Compound, Symmetry, System, Functional, Remark, Result
(010) W3CrB4 surface, Imm2, 7.7 Å film, r2SCAN meta-GGA, doubtful, net magnetic moment 0.1 μB per atom
(110) Mn2ZnGa surface, Fm-3m, 8.3 Å film, HSE06 hybrid DFT, -, computed band gap 0.0 eV
Bi2Pd, Pa-3, -, HSE06 hybrid DFT, -, density of states within about 0.4 eV of the Fermi level 0.382 states/eV per atom
MgAu2ZnAl, P3m1, "neutral Al-on-Mg antisite defect (AlMg), 30-atom cell, from the pure elements", DFT (PBEsol), -, formation energy 0.4 eV
Ba3W2O9, R-3c, "Hf-on-Ba substitution (HfBa), 1 in 6", HSE06 hybrid DFT, doubtful: it includes the strain energy of another functional's geometry, substitution energy 3.5 eV
CaWO4, C2/c, "neutral W interstitial, 24-atom cell, from the pure elements", DFT (PBEsol), -, formation energy 3.6 eV
(010) PbCuF4 surface, C2/m, 8.6 Å film, HSE06 hybrid DFT, -, electron affinity 5.4 eV
YFBr2, Immm, "nanosheet, 1 layer", rVV10, -, cleavage energy 0.2 J/m²
ScCuGe, P31m, "Sn-on-Ge substitution (SnGe) (next to 3 Cu and 6 Sc), 1 in 9", DFT-LDA, doubtful: it includes the strain energy of another functional's geometry, substitution energy 0.9 eV
(100) KGdPdO3 surface, C2/m, 18.8 Å film, r2SCAN meta-GGA, -, electron affinity 2.4 eV
(001) Y3Co surface, Pnma, 9.3 Å film, r2SCAN+rVV10, doubtful: it includes the strain energy of another functional's geometry, surface energy 1.3 J/m²
K4Ag2SbBi, Amm2, -, SevenNet-l3i5 (machine-learned potential), -, elastic Debye temperature 131.7 K
(100) TiPd3 surface, I4/mmm, 7.7 Å film, HSE06 hybrid DFT, doubtful: it includes the strain energy of another functional's geometry, surface energy 1.9 J/m²
Y3Sc3C2, C2, -, HSEsol, -, density of states within about 0.4 eV of the Fermi level 0.756 states/eV per atom; energy of mixing from Y3C and Sc3C in the Immm structure 33.31 meV/atom
HfNi2B2, I4/mmm, "neutral Ni-on-B antisite defect (NiB), 25-atom cell", r2SCAN meta-GGA, -, density of states within about 0.4 eV of the Fermi level 0.546 states/eV per atom
TiV5, -, "thin (110)-oriented layer, about 14 Å thick ({211} on the underlying cubic axes), with Nb for the outermost V", DFT (PBEsol), -, work function 3.8 eV
K2NaBP2, C2/m, -, HSE06 hybrid DFT, -, computed widest gap near the Fermi level 2.404 eV; computed gap between filled and empty levels 2.404 eV
Eu2Zn4SiGe3, Amm2, -, DFT (PBEsol), -, mean distance from Ge to its 5 nearest neighbours 2.523 Å
AgLiCdSiSeS3, P1, -, PET-OMAD-S+D3(BJ) (machine-learned potential), -, shear modulus (Hill average) 16.97 GPa; Young's modulus (Hill average) 46.24 GPa; highest zone-centre vibration of the computed cell 518.3 cm⁻¹; energy of mixing from AgLiCdSiS4 and AgLiCdSiSe4 in the I-4 structure 0.901 meV/atom; Poisson's ratio (Hill average) 0.362; longitudinal speed of sound in a polycrystal 4.270 km/s
Sc5Ir6Sn, C2/m, "Nb-on-Sc substitution (NbSc) (site 2 of 3), 1 in 10", r2SCAN meta-GGA, -, substitution energy 1.5 eV
(110) Co3Ga2Al surface, P4/mmm, 4.0 Å film, DFT (PBEsol), -, surface energy 2.1 J/m²
Y3Ni8Ga, Cm, "neutral Ga-on-Y antisite defect (GaY) (next to 1 Ga, 12 Ni and 3 Y), 36-atom cell, from the pure elements", r2SCAN+SOC, doubtful: it includes the strain energy of another functional's geometry, formation energy 0.7 eV
La2ScIr4Ga3, C222, -, HSE06 hybrid DFT, -, density of states within about 0.4 eV of the Fermi level 0.423 states/eV per atom
(100) RbGdTe4 surface, P4/nbm, 10.1 Å film, r2SCAN meta-GGA, -, electron affinity 3.7 eV
A15 V3Pd, Pm-3n, "Ag substituting for V, 1 in 24", DFT (PBEsol), -, substitution energy 0.9 eV
(010) BaSI surface, C2/m, 9.5 Å film, HSE06 hybrid DFT, -, surface energy 0.2 J/m²
Pb2CdSn2S5, R-3m, "(11-20) surface, 8.1 Å film", r2SCAN meta-GGA, -, computed band gap 1.4 eV
Zr2RuPd, P4/mmm, "neutral Zr-on-Pd antisite, 32-atom cell, from the pure elements", PET-OMat-S (machine-learned potential), -, formation energy 1.5 eV
SrGe2O5, P-1, "Sb-on-Ge substitution (SbGe) (site 1 of 3), 1 in 8", MACE-MPA-0 (machine-learned potential), -, substitution energy 0.7 eV
Pd5BiSe2, I4/mmm, "nanosheet, 2 layers", DFT-LDA, -, work function 4.9 eV
TiIrZn2, F-43m, "Ta substituting for Ti, 1 in 8", optB88-vdW, -, density of states within about 0.4 eV of the Fermi level 0.630 states/eV per atom
Pd3AgCu2Au2In4, P3m1, -, r2SCAN meta-GGA, -, formation energy -0.2 eV per atom